DFT results

wurtzite Ga0.75Sc0.25N with Al on 8.33% of the cation sites, stress-free, one quasi-random Ga32Sc12Al4N48 cell, uniform polarization reversal through the layered hexagonal structure by r2SCAN+rVV10 → volume per cation site at the transition state 22.85 Å^3, axial ratio c/a of the saddle-point configuration 1.329, calculated VBM–CBM gap (at the transition state) 2.13 eV
polar orthorhombic (Pca21) Hf0.5Zr0.5O2, (001) film at -1% biaxial strain, one quasi-random Hf16Zr16O64 cell by r2SCAN+rVV10 → cell volume per cation 33.04 Å^3, avg. polar displacement of anions vs. ideal fluorite lattice sites 0.295 Å, average in-plane stress (positive = tensile, negative = compressive) -5.0 GPa
polar orthorhombic Hf0.5Zr0.5O2 (S.G. 29, Pca21), 1.56% O site vacancies, uncompensated, stress-free, one quasi-random Hf16Zr16O63 cell, uniform polarization reversal with oxygen crossing the cation planes, through Pbcm by r2SCAN+rVV10 → volume per cation site at the transition state 32.47 Å^3, calculated VBM–CBM gap (at the transition state) 2.13 eV
gadolinium-doped Al0.75Sc0.25N, rocksalt phase, doping level 12.5% of cation sites, stress-free, one quasi-random Al30Sc12Gd6N48 cell by r2SCAN+rVV10 → cell volume per cation 20.40 Å^3
Hf0.5Zr0.5O2:(Lu,Nb) in the polar Pca2₁ phase, on 12.5% and 12.5% of cation sites respectively, stress-free, one quasi-random Hf12Zr12Lu4Nb4O64 cell, uniform polarization reversal with the polar and spacer layers swapping roles by r2SCAN+rVV10 (remark: another path to the same state is lower) → volume per cation site at the transition state 35.91 Å^3, calculated VBM–CBM gap (at the transition state) 3.86 eV
ZB GaN containing 33.3% yttrium (cation basis), stress-free, one quasi-random Ga32Y16N48 cell by r2SCAN+rVV10 → cell volume per cation 26.56 Å^3
Gd/Nb co-doped tetragonal Hf0.5Zr0.5O2 (P42/nmc) with 12.5% Gd and 12.5% Nb on the cation sites, stress-free, one quasi-random Hf12Zr12Gd4Nb4O64 cell by r2SCAN+rVV10 → cell volume per cation 34.01 Å^3
Mg-Hf co-doped wurtzite GaN with 16.7% Mg and 16.7% Hf on the cation sites, stress-free, one quasi-random Ga32Mg8Hf8N48 cell, uniform polarization reversal through the layered hexagonal structure by r2SCAN+rVV10 → volume per cation site at the transition state 23.25 Å^3, axial ratio c/a of the saddle-point configuration 1.333, calculated VBM–CBM gap (at the transition state) 1.83 eV
polar orthorhombic (Pca21) ZrO2, (111) film at -3% biaxial strain, uniform polarization reversal with the polar and spacer layers swapping roles by r2SCAN+rVV10 → volume per cation site at the transition state 33.29 Å^3, calculated VBM–CBM gap (at the transition state) 4.55 eV
polar orthorhombic (Pca21) Hf0.5Zr0.5O2 with La on 6.25% of the cation sites, Ge on 3.12% of the cation sites and compensating vacancies on 1.56% of the O sites, stress-free, one quasi-random Zr15Hf14La2GeO63 cell, uniform polarization reversal with the polar and spacer layers swapping roles by r2SCAN+rVV10 (remark: includes an atom's hop to another site) → volume per cation site at the transition state 34.24 Å^3, calculated VBM–CBM gap (at the transition state) 4.17 eV
HfO2:(Lu,Ta) in the polar Pca2₁ phase, on 3.12% and 3.12% of cation sites respectively, stress-free, one quasi-random Hf30LuTaO64 cell, lowest unconstrained path found for polarization reversal in 32 formula units by r2SCAN+rVV10 → volume per cation site at the transition state 32.90 Å^3, calculated VBM–CBM gap (at the transition state) 4.26 eV
Sc-doped wurtzite AlN with Sc on 25% of cation sites, (0001) film at +3% biaxial strain, one quasi-random Al36Sc12N48 cell, uniform polarization reversal through the layered hexagonal structure by r2SCAN+rVV10 → volume per cation site at the transition state 20.65 Å^3, axial ratio c/a of the saddle-point configuration 1.307, calculated VBM–CBM gap (at the transition state) 2.08 eV
antipolar orthorhombic (Pbca) HfO2 with Ba on 3.12% of the cation sites and compensating vacancies on 1.56% of the O sites, clamped to the polar phase's (001) plane at 0% biaxial strain, in its own lowest orientation, one quasi-random Hf31BaO63 cell by r2SCAN+rVV10 → cell volume per cation 33.41 Å^3, average in-plane stress (positive = tensile, negative = compressive) 1.4 GPa
Pca2₁ ZrO2 with 3.12% Ca on cation sites, compensated by vacancies on 1.56% of O sites, stress-free, one quasi-random Zr31CaO63 cell by r2SCAN+rVV10 → cell volume per cation 34.07 Å^3, avg. polar displacement of anions vs. ideal fluorite lattice sites 0.276 Å
Ge-substituted Pbca ZrO2 (antipolar orthorhombic), Ge/(all cations) = 6.25%, clamped to the polar phase's (001) plane at +2% biaxial strain, in its own lowest orientation, one quasi-random Zr30Ge2O64 cell by r2SCAN+rVV10 → cell volume per cation 34.22 Å^3, average in-plane stress (positive = tensile, negative = compressive) 8.7 GPa
Sc-substituted wurtzite GaN (50% of all cation sites) with neighboring c-plane cation layers filled one by one, stress-free, Ga24Sc24N48 cell, lowest unconstrained path found for polarization reversal in 48 formula units by r2SCAN+rVV10 → volume per cation site at the transition state 26.12 Å^3, axial ratio c/a of the saddle-point configuration 1.610, calculated VBM–CBM gap (at the transition state) 2.50 eV